Calculated properties

With vdW-DF-cx, we obtain for the (001) surface plane of Sc2SbS (Pnma) (19.6 Å thick film) (remark: doubtful: it includes the strain energy of another functional's geometry) a surface energy γ of 1.67 J m⁻². With DFT-PBEsol, we obtain for the (001) surface plane of WRh2O6 (P4_2/mnm) (9.0 Å thick film) a surface energy γ of 1.56 J m⁻².